Relaxed structures from a DFT study of interstitial O at the Ga core of the 30° Shockley partial in GaAs (F-43m)

They can include metastable forms and reference structures, such as a clean host or a free molecule. Learned potentials proposed many of the starting structures, and made any amorphous part.

The defect in the dipole's cell (As288Ga288O), relaxed in r2SCAN:
577
Lattice="21.4436 -19.6645 0.9696 20.3312 19.6645 -0.8532 0 0 16.0337" pbc="T T T"
As 12.494 9.412 -0.358
Ga 28.724 10.217 -0.281
As 17.195 6.133 -0.183
As 24.151 6.12 -0.151
Ga 19.516 6.942 -0.15
Ga 26.457 6.934 -0.204
As 19.489 9.395 -0.163
As 26.426 9.385 -0.208
Ga 14.829 10.219 -0.231
Ga 21.805 10.207 -0.157
As 14.854 12.68 -0.202
As 21.911 2.85 -0.072
Ga 17.26 3.683 -0.117
Ga 24.216 3.667 -0.098
As 21.806 12.662 -0.121
Ga 17.186 13.491 -0.129
Ga 24.115 13.477 -0.149
As 24.139 15.931 -0.074
Ga 22.024 0.398 0.049
As 17.249 15.948 -0.039
Ga 19.581 16.779 -0.016
As 12.968 -0.457 0.143
Ga 15.212 0.414 0.054
Ga 26.853 -2.86 0.233
Ga 12.986 -2.918 0.288
As 29.295 -6.935 0.401
As 31.651 -3.59 0.387
Ga 10.729 -6.308 0.471
Ga 31.627 -6.069 0.494
As 10.757 -3.898 0.478
As 8.393 -7.012 0.599
Ga 6.101 -2.9 0.721
Ga 34.014 -2.829 0.838
As 6.143 -0.426 0.86
Ga 3.905 0.444 0.967
As 41.218 -0.422 1.107
As 34.249 -0.391 1.191
Ga 38.923 0.411 1.175
As 4.222 2.886 1.205
Ga 6.583 3.689 1.268
As 6.638 6.147 1.369
Ga 34.509 3.751 1.482
As 34.531 6.192 1.528
As 32.202 3.019 1.633
Ga 8.982 6.934 1.557
Ga 11.327 10.261 1.62
As 11.427 2.81 1.683
As 13.689 6.133 1.722
Ga 29.914 6.982 1.682
As 29.893 9.424 1.699
As 9.584 -0.623 1.766
As 29.964 -0.43 1.826
Ga 13.743 3.677 1.798
Ga 27.68 3.671 1.841
As 27.624 6.128 1.791
Ga 16.017 6.947 1.806
As 16.001 9.403 1.785
As 22.961 9.388 1.843
Ga 18.326 10.214 1.839
Ga 25.271 10.199 1.805
As 25.263 12.651 1.836
Ga 32.131 0.612 1.891
As 18.432 2.857 1.91
As 25.383 2.85 1.909
Ga 20.744 3.67 1.92
As 20.679 6.123 1.862
Ga 22.992 6.935 1.853
As 18.34 12.67 1.876
Ga 20.66 13.488 1.894
Ga 25.527 0.397 2.022
As 20.711 15.944 1.978
Ga 23.027 16.775 1.959
As 16.274 -0.416 2.114
As 23.221 -0.42 2.053
Ga 11.766 0.397 2.076
Ga 18.572 0.408 2.07
As 18.729 -16.788 2.21
Ga 21.041 -15.957 2.178
As 21.041 -3.685 2.19
Ga 16.407 -2.869 2.217
Ga 23.354 -2.871 2.192
As 21.106 -13.502 2.252
Ga 16.502 -12.667 2.309
Ga 23.426 -12.684 2.262
As 16.503 -10.218 2.334
As 23.449 -10.227 2.289
Ga 18.811 -9.404 2.29
Ga 25.774 -9.413 2.333
As 18.788 -6.952 2.274
As 25.766 -6.957 2.305
Ga 21.1 -6.138 2.257
As 14.115 -3.706 2.307
As 28.051 -3.68 2.28
Ga 30.374 -2.811 2.3
Ga 14.155 -6.16 2.353
Ga 28.091 -6.134 2.377
Ga 9.557 -3.011 2.409
As 30.449 -10.254 2.484
Ga 11.876 -9.446 2.468
As 11.861 -7.002 2.497
As 32.79 -6.926 2.542
Ga 7.234 -6.202 2.616
As 7.252 -3.758 2.67
Ga 7.496 0.415 2.747
Ga 35.131 -6.141 2.761
As 35.181 -3.681 2.849
Ga 37.535 -2.874 2.94
As 2.837 -0.425 2.976
Ga 0.554 0.421 3.036
As 37.729 -0.415 3.149
Ga 35.418 0.39 3.269
As 7.797 2.829 3.26
As 35.6 2.87 3.461
O 32.138 0.196 3.63
Ga 10.17 3.59 3.609
As 10.164 6.075 3.594
Ga 33.382 6.976 3.561
As 12.494 9.409 3.65
Ga 31.087 3.781 3.685
As 31.064 6.213 3.679
Ga 12.493 6.935 3.7
Ga 28.736 10.221 3.718
As 28.842 2.847 3.837
As 14.926 2.855 3.845
As 17.19 6.126 3.825
Ga 26.465 6.941 3.799
As 19.49 9.394 3.844
As 26.433 9.394 3.797
Ga 14.827 10.224 3.776
As 14.846 12.686 3.806
Ga 29.019 0.377 3.944
As 21.917 2.852 3.933
Ga 17.252 3.672 3.894
Ga 24.221 3.668 3.907
As 24.159 6.122 3.853
Ga 19.512 6.939 3.858
Ga 21.808 10.209 3.85
As 21.817 12.666 3.884
Ga 17.178 13.493 3.88
Ga 24.131 13.486 3.857
As 24.183 15.946 3.93
Ga 22.056 0.4 4.042
As 17.233 15.95 3.97
Ga 19.561 16.778 3.993
As 19.762 -0.419 4.063
As 26.691 -0.41 4.053
Ga 15.055 0.41 4.087
As 22.187 -16.782 4.173
Ga 17.573 -15.966 4.232
Ga 24.515 -15.95 4.185
As 17.575 -3.691 4.217
As 24.535 -3.688 4.218
Ga 19.876 -2.87 4.184
Ga 26.853 -2.858 4.249
As 12.731 -0.436 4.198
As 17.637 -13.505 4.299
As 24.586 -13.496 4.269
Ga 19.948 -12.684 4.264
Ga 26.917 -12.682 4.332
As 19.965 -10.226 4.292
Ga 22.281 -9.409 4.29
As 15.326 -6.967 4.341
As 22.266 -6.954 4.271
Ga 17.629 -6.144 4.28
Ga 24.587 -6.142 4.294
Ga 12.939 -2.885 4.3
As 13.049 -10.251 4.438
As 26.951 -10.221 4.351
Ga 15.348 -9.417 4.351
As 29.298 -6.928 4.409
As 31.647 -3.555 4.403
Ga 29.286 -9.401 4.46
Ga 10.671 -6.145 4.487
Ga 31.626 -6.042 4.504
As 10.637 -3.665 4.5
As 8.384 -6.996 4.604
Ga 6.17 -2.902 4.722
As 6.419 -0.438 4.817
Ga 34.027 -2.827 4.865
Ga 4.094 0.418 4.937
As 41.15 -0.422 5.122
Ga 38.859 0.416 5.191
As 4.251 2.875 5.202
Ga 6.598 3.68 5.26
As 34.448 -0.438 5.371
Ga 32.284 0.616 5.358
As 6.648 6.141 5.365
Ga 34.525 3.759 5.505
As 34.539 6.198 5.552
Ga 8.988 6.934 5.558
Ga 11.328 10.262 5.625
As 11.385 2.787 5.713
As 32.23 3.017 5.686
As 13.677 6.115 5.734
Ga 29.908 6.99 5.699
As 29.891 9.43 5.708
Ga 13.722 3.652 5.814
Ga 27.674 3.672 5.832
As 27.62 6.129 5.796
Ga 16.009 6.937 5.812
As 15.998 9.396 5.789
As 22.96 9.385 5.849
Ga 18.325 10.21 5.844
Ga 25.27 10.195 5.812
As 25.258 12.645 5.848
As 18.437 2.856 5.914
As 25.376 2.851 5.916
Ga 20.749 3.67 5.924
As 20.681 6.122 5.867
Ga 22.994 6.933 5.856
As 18.343 12.666 5.877
Ga 20.663 13.487 5.895
As 30.157 -0.376 6.047
Ga 18.591 0.407 6.039
Ga 25.495 0.397 6.028
As 20.719 15.944 5.972
Ga 23.034 16.782 5.95
As 16.3 -0.422 6.059
As 23.199 -0.423 6.067
As 18.715 -16.786 6.22
Ga 21.032 -15.955 6.186
As 21.039 -3.686 6.204
Ga 16.409 -2.874 6.209
Ga 23.35 -2.873 6.201
As 21.102 -13.5 6.261
Ga 16.509 -12.663 6.322
Ga 23.421 -12.676 6.271
As 16.505 -10.215 6.349
As 23.449 -10.221 6.298
Ga 18.813 -9.403 6.302
Ga 25.775 -9.408 6.343
As 18.787 -6.951 6.288
As 25.771 -6.951 6.315
Ga 14.16 -6.164 6.346
Ga 21.099 -6.139 6.269
As 14.117 -3.711 6.285
As 28.064 -3.668 6.291
Ga 30.39 -2.803 6.346
Ga 11.624 0.385 6.271
Ga 11.876 -9.449 6.44
As 11.864 -7.007 6.436
Ga 28.098 -6.126 6.386
As 30.451 -10.255 6.49
As 32.79 -6.926 6.546
Ga 7.228 -6.215 6.633
Ga 9.523 -3.01 6.625
As 7.226 -3.775 6.715
Ga 35.133 -6.149 6.782
As 35.179 -3.694 6.878
As 2.873 -0.415 6.911
Ga 7.354 0.436 6.945
Ga 37.532 -2.883 6.963
Ga 0.581 0.422 6.987
As 37.773 -0.428 7.225
As 9.517 -0.616 7.254
As 7.76 2.855 7.287
Ga 35.502 0.437 7.386
As 35.621 2.9 7.494
Ga 10.149 3.607 7.631
As 10.155 6.085 7.605
Ga 33.37 6.997 7.573
Ga 31.068 3.759 7.703
As 31.06 6.202 7.689
Ga 12.489 6.937 7.708
As 12.495 9.41 7.656
Ga 28.724 10.217 7.726
As 17.195 6.133 7.831
Ga 26.458 6.933 7.808
As 26.426 9.384 7.805
Ga 14.831 10.213 7.785
As 14.86 12.672 7.813
As 14.946 2.853 7.85
As 21.911 2.85 7.942
As 28.805 2.882 7.853
Ga 17.259 3.682 7.896
Ga 24.217 3.667 7.916
As 24.151 6.12 7.862
Ga 19.515 6.942 7.863
As 19.489 9.395 7.851
Ga 21.805 10.207 7.857
As 21.807 12.661 7.893
Ga 17.191 13.484 7.887
Ga 24.116 13.477 7.865
As 24.139 15.932 7.939
Ga 28.927 0.431 7.968
As 17.259 15.939 7.973
Ga 19.59 16.776 7.999
As 19.723 -0.416 8.078
As 26.649 -0.418 8.051
Ga 15.211 0.414 8.067
Ga 22.027 0.398 8.054
As 22.194 -16.782 8.17
Ga 24.523 -15.954 8.181
As 17.559 -3.685 8.228
As 24.533 -3.688 8.227
Ga 19.864 -2.867 8.193
As 12.967 -0.457 8.157
Ga 17.592 -15.953 8.252
As 17.645 -13.497 8.313
As 24.589 -13.499 8.268
Ga 19.954 -12.679 8.276
Ga 26.923 -12.693 8.334
As 19.969 -10.224 8.302
Ga 22.285 -9.408 8.3
As 22.269 -6.954 8.279
Ga 17.618 -6.139 8.29
Ga 24.588 -6.141 8.303
Ga 12.986 -2.918 8.304
Ga 26.852 -2.864 8.256
As 13.027 -10.218 8.448
As 26.951 -10.23 8.358
Ga 15.337 -9.41 8.361
As 15.311 -6.959 8.352
As 29.294 -6.936 8.419
As 31.647 -3.592 8.424
Ga 29.284 -9.409 8.468
Ga 10.729 -6.308 8.486
Ga 31.625 -6.071 8.516
As 10.757 -3.898 8.493
As 8.392 -7.012 8.61
Ga 6.101 -2.9 8.735
Ga 34.008 -2.808 8.876
As 6.144 -0.426 8.873
Ga 3.907 0.445 8.98
As 41.256 -0.427 9.125
Ga 38.975 0.412 9.196
As 4.223 2.887 9.219
As 34.171 -0.363 9.296
Ga 6.583 3.689 9.283
As 6.638 6.146 9.386
Ga 34.496 3.75 9.526
As 34.528 6.191 9.555
Ga 8.983 6.932 9.574
Ga 11.33 10.254 9.636
As 11.427 2.81 9.699
As 32.193 3.002 9.696
As 13.689 6.131 9.737
Ga 29.899 7.008 9.698
As 29.887 9.444 9.715
As 9.583 -0.622 9.78
Ga 13.743 3.676 9.814
As 27.616 6.139 9.81
Ga 16.019 6.944 9.822
As 16.003 9.398 9.801
Ga 25.27 10.202 9.818
As 18.429 2.857 9.924
As 25.374 2.857 9.929
Ga 20.742 3.671 9.933
Ga 27.67 3.684 9.871
As 20.678 6.124 9.876
Ga 22.99 6.936 9.866
As 22.96 9.389 9.857
Ga 18.329 10.21 9.855
As 18.345 12.665 9.892
As 25.263 12.653 9.85
Ga 20.664 13.484 9.91
As 30.038 -0.408 9.983
Ga 25.489 0.403 10.038
As 20.717 15.939 9.994
Ga 23.032 16.773 9.975
As 16.272 -0.415 10.127
As 23.196 -0.422 10.069
Ga 11.765 0.396 10.091
Ga 18.569 0.409 10.08
As 18.743 -16.788 10.229
Ga 21.051 -15.955 10.194
As 21.037 -3.687 10.207
Ga 16.406 -2.868 10.232
Ga 23.349 -2.872 10.209
As 21.111 -13.5 10.269
Ga 16.5 -12.668 10.33
Ga 23.43 -12.682 10.279
As 23.451 -10.226 10.306
Ga 18.811 -9.405 10.308
Ga 25.775 -9.413 10.35
As 18.787 -6.953 10.291
As 25.766 -6.956 10.323
Ga 21.098 -6.139 10.274
As 14.114 -3.704 10.323
As 28.048 -3.679 10.303
Ga 30.37 -2.822 10.344
As 16.502 -10.218 10.352
Ga 14.155 -6.158 10.369
Ga 28.092 -6.135 10.396
Ga 9.556 -3.011 10.424
Ga 32.169 0.66 10.39
As 30.45 -10.257 10.501
Ga 11.875 -9.439 10.485
As 11.86 -6.997 10.513
As 32.796 -6.936 10.555
Ga 7.233 -6.202 10.629
As 7.251 -3.757 10.685
Ga 35.139 -6.152 10.773
Ga 7.495 0.415 10.763
As 35.198 -3.694 10.857
Ga 37.554 -2.89 10.954
As 2.854 -0.427 10.994
Ga 0.578 0.421 11.056
As 37.799 -0.436 11.163
Ga 35.511 0.363 11.257
As 7.797 2.828 11.276
As 35.623 2.854 11.477
Ga 10.17 3.588 11.626
As 10.164 6.073 11.611
Ga 33.377 6.99 11.578
Ga 31.081 3.848 11.708
As 31.048 6.263 11.697
Ga 12.494 6.931 11.716
As 12.496 9.404 11.667
Ga 28.731 10.232 11.736
As 17.19 6.125 11.843
Ga 26.456 6.954 11.815
As 26.428 9.404 11.814
Ga 14.83 10.216 11.792
As 14.852 12.677 11.819
As 14.926 2.855 11.862
As 21.908 2.855 11.948
As 28.837 2.863 11.857
Ga 17.253 3.672 11.911
Ga 24.209 3.675 11.923
As 24.152 6.128 11.87
Ga 19.512 6.938 11.875
As 19.491 9.393 11.862
Ga 21.808 10.209 11.868
As 21.818 12.665 11.903
Ga 17.184 13.485 11.897
Ga 24.132 13.485 11.875
As 24.184 15.945 11.949
Ga 28.907 0.38 11.995
As 17.244 15.94 11.987
Ga 19.57 16.773 12.01
As 19.746 -0.42 12.078
As 26.617 -0.42 12.072
Ga 15.056 0.411 12.103
Ga 22.032 0.404 12.054
As 22.195 -16.781 12.19
Ga 17.585 -15.963 12.248
Ga 24.52 -15.95 12.202
As 17.572 -3.691 12.234
As 24.526 -3.692 12.236
Ga 19.873 -2.87 12.201
As 12.731 -0.435 12.215
As 17.642 -13.504 12.316
As 24.588 -13.495 12.286
Ga 19.952 -12.682 12.281
Ga 26.919 -12.682 12.349
As 19.965 -10.226 12.309
Ga 22.282 -9.41 12.307
As 22.264 -6.956 12.288
Ga 17.628 -6.143 12.297
Ga 24.585 -6.145 12.312
Ga 12.939 -2.884 12.317
Ga 26.843 -2.864 12.27
As 26.952 -10.221 12.368
Ga 15.348 -9.412 12.368
As 15.325 -6.964 12.358
As 29.299 -6.932 12.426
As 31.662 -3.583 12.418
As 13.048 -10.24 12.455
Ga 29.286 -9.405 12.477
Ga 10.67 -6.14 12.504
Ga 31.631 -6.066 12.519
As 10.636 -3.661 12.517
As 8.382 -6.987 12.621
Ga 6.172 -2.904 12.74
As 6.422 -0.44 12.837
Ga 34.046 -2.847 12.865
Ga 32.255 0.654 12.876
Ga 4.098 0.417 12.96
As 41.176 -0.427 13.139
Ga 38.895 0.415 13.205
As 4.252 2.874 13.221
As 34.383 -0.432 13.279
Ga 6.599 3.679 13.278
As 6.649 6.14 13.383
Ga 34.516 3.754 13.497
As 34.536 6.194 13.559
Ga 8.988 6.932 13.575
Ga 11.33 10.256 13.642
As 11.385 2.787 13.731
As 32.231 2.98 13.653
Ga 29.894 7.014 13.72
As 29.886 9.448 13.729
Ga 13.723 3.652 13.833
Ga 27.66 3.691 13.836
As 13.677 6.115 13.752
As 27.61 6.145 13.811
Ga 16.01 6.937 13.831
As 15.998 9.396 13.809
Ga 25.268 10.197 13.833
As 18.436 2.857 13.934
As 25.365 2.859 13.93
Ga 20.746 3.671 13.944
As 20.68 6.123 13.886
Ga 22.992 6.934 13.876
As 22.96 9.386 13.869
Ga 18.325 10.209 13.863
As 25.257 12.646 13.868
As 18.343 12.666 13.899
Ga 20.663 13.486 13.915
As 30.233 -0.349 13.955
Ga 25.438 0.404 14.04
As 20.718 15.943 13.994
Ga 23.034 16.781 13.97
As 16.298 -0.421 14.079
As 23.16 -0.426 14.08
Ga 18.588 0.408 14.061
As 18.728 -16.786 14.234
Ga 21.04 -15.953 14.203
As 21.033 -3.689 14.221
Ga 16.408 -2.873 14.227
Ga 23.343 -2.875 14.219
As 21.106 -13.498 14.278
Ga 16.505 -12.666 14.334
Ga 23.424 -12.674 14.288
As 23.451 -10.219 14.315
Ga 18.811 -9.405 14.319
As 18.785 -6.953 14.305
As 25.775 -6.946 14.331
Ga 21.096 -6.141 14.286
As 14.117 -3.709 14.302
As 28.073 -3.657 14.304
Ga 30.4 -2.782 14.334
Ga 11.625 0.385 14.289
As 16.503 -10.217 14.364
Ga 25.778 -9.405 14.36
Ga 14.159 -6.161 14.363
Ga 28.104 -6.119 14.402
As 30.452 -10.257 14.507
Ga 11.875 -9.443 14.458
As 11.864 -7.002 14.454
As 32.793 -6.935 14.562
Ga 9.524 -3.009 14.643
Ga 7.228 -6.215 14.654
As 7.226 -3.775 14.735
Ga 35.136 -6.156 14.788
As 35.189 -3.701 14.88
As 2.872 -0.416 14.934
Ga 37.538 -2.885 14.97
Ga 0.58 0.421 15.015
Ga 7.354 0.436 14.966
As 37.757 -0.427 15.199
As 9.518 -0.616 15.274
Ga 35.48 0.431 15.299
As 7.76 2.855 15.306
As 35.619 2.893 15.481
Ga 10.149 3.607 15.649
As 10.156 6.086 15.623
Ga 33.37 6.995 15.58
Ga 31.072 3.751 15.672
As 31.061 6.196 15.686
Ga 12.489 6.938 15.726
As 28.803 2.886 15.839
Ga 28.901 0.436 15.86
As 14.947 2.853 15.869
As 26.628 -0.416 16.021
As 19.721 -0.416 16.101
As 22.194 -16.783 16.191
Ga 24.523 -15.954 16.201
As 17.558 -3.686 16.245
As 24.534 -3.687 16.241
Ga 19.863 -2.867 16.212
Ga 17.59 -15.956 16.258
As 17.643 -13.499 16.325
As 24.589 -13.499 16.286
Ga 19.953 -12.68 16.291
As 19.969 -10.225 16.318
Ga 22.285 -9.408 16.316
As 22.269 -6.955 16.295
Ga 17.617 -6.139 16.307
Ga 24.589 -6.141 16.318
Ga 26.923 -12.693 16.351
As 26.952 -10.229 16.374
Ga 15.337 -9.411 16.377
As 15.311 -6.959 16.369
As 13.027 -10.22 16.462
Ga 29.285 -9.408 16.484
